Computed values

NiAl(100) slab with one O atom substituted at the Ni site 1.4 Å below its Al-terminated surface, oxygen relaxes away from the ideal site by r²SCAN+rVV10 on rescaled rev-vdW-DF2 geometries (remark: the same calculation in rev-vdW-DF2 missed its lab check on pure metals; the clean slab may be magnetic) => substitutional incorporation energy of O from H2O gas, with H2 released and the displaced Ni placed in ferromagnetic solid Ni -1.18 eV